formula  symmetry  case  method  mean distance from C to 4 Al neighbours (for the defect's C) [Å]
alpha-Al2O3  R-3c  C on O's site next to a vacancy of O, charge -1, C1 symmetry  HSE06 at r²SCAN's lattice  1.876